crystal	system	functional	remark	result
gas-phase formation of Ga(C₂H₅)₂(PH₂) and C₂H₆ from Ga(C₂H₅)₃ and PH₃ by protonolysis	-	ωB97X-D3(BJ)	-	entropy change from separated reactants to the transition state on the singlet potential energy surface at 298 K and 1 bar -159.2 J/(mol K); ΔZPVE from the separated reactants to the singlet TS 4.4 kJ/mol
a parallel bilayer of GaS in AbbA AbbA stacking	under a vertical pressure of 1 GPa, sites lettered from the bottom, anions in capitals	rev-vdW-DF2	not checked against measurements	relative enthalpy (energy) w.r.t. the AbbA BccB stacking configuration 104.78 meV per unit cell; vdW gap d_vdW (atomic plane to atomic plane) 3.552 Å
amorphous Si3N4 with 4.3 NH2 and 4.3 NH per nm²	etch step (*N)2(*NH)SiF + HF(g) + HF(g) → (*N)(*NH)SiF2 + *NH + HF(g) (HF breaking the Si-N back bond (to *N), with a second HF as the proton's relay), at the Si that starts bonded to F at 1.61, N at 1.70, N at 1.78 and N at 1.82 Å, whose 1.78 Å bond breaks, 1.16 nm² cell	HSE06-D3(BJ)//r2SCAN+rVV10	not checked against measurements; a better way to the gas may need less; its edge-sharing tetrahedra may be unusually reactive; one patch of a glass that a learned potential made; one site of one small amorphous model; the surface is metastable, as it has a lower form	desorption energy of the gas-phase product 0.51 eV
gaseous Hf(allyl)(NMe2)3	name: (allyl)tris(dimethylamido)hafnium	r2SCAN-D4//ωB97X-D3(BJ)	not checked against measurements	vertical ionization potential 6.65 eV; IP_ad 6.33 eV; adiabatic EA 0.14 eV; vertical detachment energy (VDE) of the anion 0.87 eV